alpha-quartz SiO2 (P3221), hafnium-hydrogen pair (Hf_Si–H_i), total magnetic moment 1 μB for q = 0 and 0 μB for q = -1, metastable configuration at q = 0; DD-r²SCAN (remark: one charge is never the lowest (negative U); one vibration describes it poorly; such values missed their lab check); Huang-Rhys parameter for charge state 0, from the relaxed geometry of charge state -1 74; 1D effective phonon energy ħΩ, charge 0, 0/-1 CCD 24 meV; Huang-Rhys parameter for charge state -1, from the relaxed geometry of charge state 0 56; 1D effective phonon energy ħΩ, charge -1, 0/-1 CCD 55 meV; spectral width of the emission at T = 0 K (e⁻ capture, initial q = 0) 0.62 eV; 0 K emission peak width (FWHM) for capture of a VBM hole by the -1 charge state 0.67 eV
m-HfO2, oxygen interstitial (O_i), spin-polarized, total moment 0 μB at charge state 0 and 1 μB at charge state -1; HSE (remark: a lower electronic state was found; one charge is never the lowest (negative U); one vibration describes it poorly; such values missed their lab check); Huang-Rhys parameter for charge state 0, from the relaxed geometry of charge state -1 78; 1D effective phonon energy ħΩ, charge 0, 0/-1 CCD 35 meV; 1D effective phonon energy ħΩ, charge -1, 0/-1 CCD 26 meV
β-Si3N4, carbon interstitial (C_i), total magnetic moment 1 μB for q = +1 and 2 μB for q = 0, metastable configuration at q = +1; HISS (remark: one vibration describes it poorly; from an extrapolated curve; such values missed their lab check); Huang-Rhys parameter for charge state +1, from the relaxed geometry of charge state 0 21
wurtzite GaN, scandium-vacancy pair (Sc_Ga–V_N), total magnetic moment 0 μB for q = +3 and 1 μB for q = +2, metastable configuration at q = +2; r²SCAN (remark: the pair isn't bound at some charges; one vibration describes it poorly; one charge would lose its carrier to a band; such values missed their lab check); Huang-Rhys parameter for charge state +3, from the relaxed geometry of charge state +2 23; 1D effective phonon energy ħΩ, charge +3, +3/+2 CCD 26 meV; Huang-Rhys parameter for charge state +2, from the relaxed geometry of charge state +3 44; 1D effective phonon energy ħΩ, charge +2, +3/+2 CCD 22 meV; spectral width of the emission at T = 0 K (e⁻ capture, initial q = +3) 0.33 eV
diamond cubic Si (Fd-3m), interstitial Ge, net spin 1 μB at charge +1 and 0 μB at charge 0, in a metastable form at charge 0; r²SCAN (remark: one charge is never the lowest (negative U); one vibration describes it poorly; from an extrapolated curve; such values missed their lab check); Huang-Rhys parameter for charge state 0, from the relaxed geometry of charge state +1 24
monoclinic Ga2O3, tellurium substitutional on oxygen (Te_O), O site in a shell of 4 Ga, mean radius 2.01 Å, charge states +6 and +5 with net moments of 0 μB and 1 μB respectively, the +5 state being metastable; HISS (remark: it has rearranged away from the named sites; the same atoms are lower as another defect; one charge is never the lowest (negative U); an unsure charge correction; one vibration describes it poorly; from an extrapolated curve; such values missed their lab check); Huang-Rhys parameter for charge state +5, from the relaxed geometry of charge state +6 51